| Formula | Space group | Functional | Remark | Result |
|---|---|---|---|---|
| orthorhombic Ag₂F₇MgSc | #44 | DFT (r2SCAN) | - | occupation n_4d per Ag atom 10; Ag 4d-band center vs. VBM (occupied states) -0.86 eV; occupation n_3d per Sc atom 1.0; Sc 3d-band center vs. VBM (occupied states) -4.80 eV; occupation n_2p per F atom 5.7; F 2p-band center vs. VBM (occupied states) -3.97 eV |
| cubic Mn₂NiSe₄ | #227 | DFT (r2SCAN) | - | asymmetry parameter of the electric field gradient at Se 0.00 |
| monoclinic Gd₄N₂Se₃ | #12 | DFT (r2SCAN) | - | Néel transition temperature 10 K; T_ord (mean field) 15 K; paramagnetic Curie temperature θ_p -21 K; magnon bandwidth 1.4 meV; spin-wave velocity along the fastest direction 0.65 km s⁻¹; smallest spin wave velocity 0.25 km s⁻¹ |
| orthorhombic GeLa₃S₆ | #36 | r2SCAN+rVV10 shifted to the HSE06 gap | - | theoretical absorption onset relative to the band gap 0.21 eV; direct absorption edge (α = 10 μm⁻¹) 0.80 eV; direct absorption coefficient at 589 nm 5.0 per μm; ideal solar cell efficiency for a 0.5 μm thick absorber with direct absorption only 9.5 % |
| orthorhombic La₂S₅YZn | #36 | DFT (r2SCAN) | metallic, and in good metals electrons carry most of the heat | Pugh's ratio B/G 2.00; longitudinal speed of sound 5.04 km s⁻¹; transverse speed of sound 2.76 km s⁻¹; average sound speed v_avg 3.08 km s⁻¹; characteristic Debye temperature Θ 324 K; κ_min 0.74 W/mK |
| K3Tl3NiF8 | R-3m | r2SCAN+U shifted to the HSE06 gap | - | direct absorption edge (α = 1 μm⁻¹) 4.48 eV; theoretical absorption onset relative to the band gap 0.10 eV; direct absorption edge (α = 10 μm⁻¹) 4.61 eV; direct absorption coefficient at 589 nm 0.00 per μm; ideal solar cell efficiency for a 0.5 μm thick absorber with direct absorption only 0.0 % |
| RaReF6 | R-3m | DFT (r2SCAN) | - | convex hull distance ΔE_hull 0.0 meV atom⁻¹; E_coh 4.88 eV/atom; ρ_calc 6.94 g/cm^3; formation enthalpy with spin-orbit coupling -3.088 eV/atom |
| tetragonal Br₄CoCs | #98 | r2SCAN+U+rVV10 | - | electron mass m* in the basal (ab) plane 29 m_e; electron effective mass m_e* along the c direction 23 m_e |